Computed values

At the HSE06 level, Ce on Hf's site in HfO2 (space group Pca21) (remark: this charge state isn't settled) shows a minimum Ce–O interatomic distance in charge state +2 of 2.08 angstrom, an off-centre displacement of the Ce atom at charge +2 of 0.15 angstrom, a minimum Ce–O interatomic distance in charge state 0 of 2.10 angstrom, an off-centre displacement of the Ce atom at charge 0 of 0.10 angstrom, a minimum Ce–O interatomic distance in charge state -1 of 2.20 angstrom and an off-centre displacement of the Ce atom at charge -1 of 0.12 angstrom. At the r2SCAN level, Ce on In's site in ZnInGaO4 (space group R3m) shows a minimum Ce–O interatomic distance in charge state +1 of 2.27 angstrom and an off-centre displacement of the Ce atom at charge +1 of 0.08 angstrom.